DFT results

formula & space group & functional & ε$_{elec}$ from r2SCAN \\
\hline
rhombohedral Hf1 P2 S6 & R3 & r2SCAN & 5.85 \\
orthorhombic La1 Mg2 N4 Nb1 & Pmn2$_{1}$ & r2SCAN & 5.67 \\
GaAlF6 & R32 & r2SCAN & 2.08 \\
monoclinic Be2 Mg1 Se3 & Cc & r2SCAN & 5.16 \\
hexagonal Mo1 S4 W1 & P-6m2 & r2SCAN & 11.19 \\
cubic O6 Te2 Zr1 & Pa-3 & r2SCAN & 3.53 \\
AgMgBe2AlTe5 & P1 & r2SCAN & 6.89 \\
rhombohedral Al19 Fe7 Ga5 & R-3 & r2SCAN & 34.96 \\